DFT results

1. Zr2N (space group P-3m1): DFT-HSE06 E_f -1.31 eV/atom
2. SrGa3Al (space group I4mm): PET-OMAD-S (machine-learned potential) wavenumber of the lowest-lying optical phonon at the Brillouin zone centre (negative if imaginary) 24.43 cm^-1
3. BaGaAl (space group P4/nmm): MS0 computed VBM–CBM gap 0.00 eV
4. HfZn3 (space group P4/mmm): DFT-HSE06 (remark: doubtful) Fermi velocity averaged over the Fermi surface 8.057 10⁵ m/s
5. Pt4AlGa3Ge4 (space group P-43m): DFT-PBEsol E_f -0.54 eV/atom
6. Tl4Bi (space group P-3m1): DFT-HSE06 wavenumber of the lowest-lying optical phonon at the Brillouin zone centre (negative if imaginary) 19.63 cm^-1
7. MnIrPtAu (space group Pmmm), on the lattice of TiIrPtAu: DFT-PBEsol wavenumber of the lowest-lying optical phonon at the Brillouin zone centre (negative if imaginary) 91.19 cm^-1
8. WO3 (space group P-42_1m), (100)-plane biaxial strain: -2.25%: rVV10 (remark: doubtful: the cells may differ in a second way, such as a distortion that only some of them made, so their differences needn't come from the stated change) E_strained − E_unstrained -0.780 meV atom⁻¹